compound & space group & method & result \\
\hline
tetragonal ordered Zr$_{0.5}$Ti$_{0.5}$Al$_3$ & P4/mmm & r2SCAN & G-modulus 94 GPa; Young's modulus 221 GPa \\
hexagonal La$_5$Sn$_3$Se & P6$_3$/mcm & LDA & compression modulus 60 GPa \\
monoclinic SrNd$_2$Ga$_2$O$_7$ & Cc & r2SCAN & compression modulus 154 GPa \\
monoclinic BaSb$_2$Te$_4$ & C2/m & HSE06 & calculated lowest direct bandgap 1.37 eV; calculated band gap with SOC 0.98 eV \\